Computed values

| Formula | Symmetry | System | Functional | Remark | Result |
|---|---|---|---|---|---|
| 4H-carborundum | P6$_3$mc, no. 186 | substitutional K impurity at the C site, 4H polytype, hexagonal carbon site, q = +1, 2 unpaired spins, without phonon-carrier scattering, orientation-averaged | PBEsol (partly with r2SCAN force constants) + T-matrix and Boltzmann transport | the same calculation in r2SCAN missed its lab check on dopants that give free carriers; the defect's scattering is probably a little low; leaves out scattering by the defect's spin or reorientation; from a small supercell, whose images affect the defect strongly; sensitive to a small gap between the defect's levels | lattice thermal conductivity at 300 K (1e17 defects/cm³) 422 W/(m K); lattice thermal conductivity at 300 K (1e18 defects/cm³) 401 W/(m K); lattice thermal conductivity at 300 K (1e19 defects/cm³) 312 W/(m K); lattice thermal conductivity at 300 K (1e20 defects/cm³) 142 W/(m K) |
| beta-gallium sesquioxide | C2/m, no. 12 | Ni interstitial, charge state +2, 2 unpaired electrons, free-carrier scattering neglected, defect concentration 1 × 10²⁰ cm⁻³, directionally averaged | HSE06 (partly with r2SCAN force constants) + T-matrix and Boltzmann transport | the same calculation in r2SCAN missed its lab check on dopants that give free carriers; the defect's scattering is probably a little low; leaves out scattering by the defect's spin or reorientation | lattice thermal conductivity at 300 K (with only the defect's force-constant change, as if it had no mass) 12.5 W/(m K) |